{"compound": "Sc4SiTe3", "space_group": "I4/mmm", "method": "GAM", "remark": "doubtful: it includes the strain energy of another functional's geometry", "formation energy [eV per atom]": -0.48}
{"compound": "Ag4Al", "space_group": "I4/m", "method": "DFT (LDA)", "remark": "doubtful: it includes the strain energy of another functional's geometry", "formation energy [eV per atom]": -0.07}
{"compound": "La4Mg3", "space_group": "P2/m", "system": "neutral La vacancy (14-fold site), 28 atoms per supercell", "method": "SCAN+rVV10", "density of states within about 0.4 eV of the Fermi level [states/eV per atom]": 1.188}
{"compound": "Sr2PtNSb", "space_group": "P4/mmm", "system": "Pb substituting for Sb, 1 in 6", "method": "hybrid DFT (HSE06)", "substitution energy [eV]": 1.12}
{"compound": "Pd3In", "space_group": "Pmmn", "system": "(100) surface, 6.9 Å film", "method": "DFT (r2SCAN)", "surface energy [J/m²]": 1.30}
{"compound": "MoPd2(100) slab", "space_group": "Cmcm", "system": "12.3 Å slab", "method": "r2SCAN+SOC", "work function [eV]": 4.98}
{"compound": "Nb3O14SbSr4", "space_group": "Cm", "method": "PBEsol0", "calculated band gap [eV]": 4.55}
{"compound": "SbTeU", "space_group": "P4/nmm", "system": "neutral Sb vacancy, relative to the pure elements, supercell of 24 atoms", "method": "DFT (PBEsol)", "formation energy [eV]": 1.47}
{"compound": "Al7N2As5", "space_group": "Cm", "method": "DFT (PBEsol)", "remark": "doubtful: it relaxed to a cell whose proportions differ from the given one's by over 8%", "calculated gap between filled and empty levels [eV]": 0.000}
{"compound": "ordered Ga0.125Al0.875As", "space_group": "Pmm2", "method": "SevenNet-l3i5 (machine-learned potential)", "formation energy [eV per atom]": -0.49}
{"compound": "pyrochlore lanthanum zirconium oxide", "system": "C substitutional on O (next to 4 La), 1 out of 28", "method": "DFT (r2SCAN)", "substitution energy [eV]": 9.95}
{"compound": "H6KRhSr", "space_group": "F-43m", "system": "neutral Rh vacancy, 36 atoms per supercell", "method": "hybrid DFT (HSE06)", "remark": "doubtful", "net spin moment of the cell [μB]": 0.000, "largest spin moment on one atom [μB]": 0.000}
{"compound": "Mg3ZnO4", "space_group": "P-43m", "system": "Ga substituting for Zn, 1 in 4", "method": "hybrid DFT (HSE06)", "remark": "doubtful: it includes the strain energy of another functional's geometry", "substitution energy [eV]": 1.01}
{"compound": "BiGa2O6Sb", "space_group": "Cm", "method": "DFT (r2SCAN)", "volume [Å³ per atom]": 13.1}
{"compound": "Co3Ni6Pd(010) slab", "space_group": "P21/m", "system": "5.2 Å slab", "method": "MACE-MPA-0 (machine-learned potential)", "surface energy [J/m²]": 2.30}
{"compound": "TiMoAuAl", "space_group": "Pmmm", "method": "r2SCAN+SOC", "density of states within about 0.4 eV of the Fermi level [states/eV per atom]": 0.591}
{"compound": "SSe2TeZn4", "space_group": "I-42m", "method": "DFT (r2SCAN)", "bulk modulus [GPa]": 65}
{"compound": "La4PPdSSe", "space_group": "P2/m", "method": "DFT (r2SCAN)", "transverse speed of sound in a polycrystal [km/s]": 2.282, "elastic Debye temperature [K]": 251.4}
{"compound": "AuTlBr4", "space_group": "C2/m", "system": "sheet, 2 layers", "method": "rVV10", "electron affinity [eV]": 6.00}
{"compound": "AgSe2Y(001) slab", "space_group": "P212121", "system": "6.8 Å slab", "method": "HSE06+BSE", "binding energy of the lowest direct exciton [eV]": 0.972, "energy of the lowest bright exciton [eV]": 2.342}
{"compound": "COZr4", "space_group": "P2/m", "method": "hybrid DFT (HSE06)", "bulk modulus [GPa]": 150}
{"compound": "CuHf4RhTi3Zr3", "space_group": "R3m", "method": "SOGGA", "remark": "doubtful: the cell and its end members may not have kept one structure", "energy of mixing from Hf4Zr3Ti3Rh2 and Hf4Zr3Ti3Cu2 in the R-3m structure [meV/atom]": -4.248}
{"compound": "Pd2NiSn4", "space_group": "R-3m", "system": "(10-11) surface, 10.8 Å film", "method": "DFT (PBEsol)", "surface energy [J/m²]": 0.90}
{"compound": "AsNNi2SbSr2", "space_group": "P1", "method": "PBEsol+DMFT", "largest lasting moment of a d shell in the paramagnet [μB]": 0.100, "largest instantaneous moment of a d shell [μB]": 1.073, "mass enhancement of the quasiparticles": 1.254}